Computed values

We ran DFT-r2SCAN on CsKWO2F4 in Cm and found that its longest distance from O to its first shell of neighbours is 1.804 Å. We ran DFT-r2SCAN on paramontroseite VO2 in Pnma (-2.4% biaxial strain in the (010) plane) and found that its longest distance from O to its first shell of neighbours is 2.070 Å and its strain normal to the (010) plane is 0.558 %. We ran r²SCAN+D3(BJ) on MgSnO3 in P2_1/m (-1.5% biaxial strain in the (001) plane) and found that its longest distance from O to its first shell of neighbours is 2.167 Å and its strain normal to the (001) plane is 1.127 %. We ran DFT-r2SCAN on ZrMo2O8 in Pmn21 (+0.8% biaxial strain in the (001) plane) and found that its longest distance from O to its first shell of neighbours is 2.049 Å and its strain normal to the (001) plane is -0.529 %. When TiO2(B) (+0.5% uniaxial strain along [001]) is calculated with DFT-r2SCAN, the longest distance from O to its first shell of neighbours is 2.141 Å and the mean transverse strain is -0.160 %. When MgZnO2 in Pmmn is calculated with DFT-r2SCAN, the longest distance from O to its first shell of neighbours is 2.153 Å. When Ca2V2O7 in P-1 is calculated with DFT-r2SCAN, the longest distance from O to its first shell of neighbours is 1.861 Å. We ran DFT-r2SCAN on ferroelectric orthorhombic ZrO2 (-1% biaxial strain in the (010) plane) and found that its longest distance from O to its first shell of neighbours is 2.254 Å and its strain normal to the (010) plane is 0.691 %. We ran r²SCAN+D3(BJ) on β-V2O5 (+1.2% biaxial strain in the (001) plane) and found that its longest distance from O to its first shell of neighbours is 1.885 Å and its strain normal to the (001) plane is -1.327 %. When Mg3ZnO4 in Cmmm (-2% biaxial strain in the (001) plane) is calculated with DFT-r2SCAN, the longest distance from O to its first shell of neighbours is 2.124 Å and the strain normal to the (001) plane is 1.120 %. When Sr4SiGeO8 in F222 is calculated with DFT-HSE06, the longest distance from O to its first shell of neighbours is 1.758 Å. When Ba2BiTaO6 in C2/m (+2% uniaxial strain along [001]) is calculated with DFT-r2SCAN, the longest distance from O to its first shell of neighbours is 2.002 Å and the mean transverse strain is -0.644 %.